DFT results

## slab model of the tetragonal HfO2 (110) surface (P42/nmc, free-standing, 6 cation layers), -1.5% biaxially strained bare slab, indexed to a 3.6 × 3.6 × 5.2 Å cell
one-shot HSE06 on r2SCAN+rVV10 orbitals and geometries results
remark: not checked against measurements
relative energy of the identically strained bulk counterpart (unstrained monoclinic P21/c bulk taken as zero): 181.1 meV per cation

## slab model of the tetragonal Hf0.5Zr0.5O2 (100) surface (P42/nmc, free-standing, 8 cation layers), orientation given for a 3.6 Å × 3.6 Å × 5.2 Å cell, alternating hafnium and zirconium planes, biaxial strain ε = +1.5%, bare surfaces
LDA on r2SCAN+rVV10 geometries results
remark: not checked against measurements
relative energy of the identically strained bulk counterpart (unstrained monoclinic P21/c bulk taken as zero): 119.1 meV per cation

## isolated slab with 6 metal-atom layers built from bulk non-polar Pbcn ZrO2 in the (100) orientation, +3% biaxially strained bare slab, indexed to a 5.0 × 5.6 × 5.2 Å cell
LDA on r2SCAN+rVV10 geometries results
remark: not checked against measurements
relative energy of the identically strained bulk counterpart (unstrained monoclinic P21/c bulk taken as zero): 234.2 meV per cation